Computed values

| Crystal | Symmetry | Case | Method | Remark | Conduction-band effective mass [m_e] |
|---|---|---|---|---|---|
| MgZn4Se4Te | R3m | - | PBEsol | doubtful: the gap is so narrow that the bands may be inverted | 0.09 |
| Ge<sub>2</sub>H<sub>2</sub>Cl<sub>4</sub> | P2<sub>1</sub>/c | - | r2SCAN+D3(BJ) | doubtful | 2.15 |
| BiInKCs | R3m | - | r2SCAN | - | 0.45 |
| Bi<sub>2</sub>CuK<sub>4</sub>Rb | R-3m | - | rSCAN | - | 0.16 |
| montroydite (HgO) | - | uniaxial strain ∥ [010]: -1.6% | optB88-vdW | - | 1.26 |
| In<sub>2</sub>SrO<sub>4</sub> | Ama2 | under biaxial strain of +1.5% in the (001) plane, other dimensions fixed | r2SCAN-L | - | 0.32 |
| Cu3TaSe4 | I-42m | - | LDA | doubtful | 0.45 |
| Cs2TaOBr5 | I4mm, no. 107 | lattice fixed to that of Cs2TaOCl5 | TASK | doubtful | 1.30 |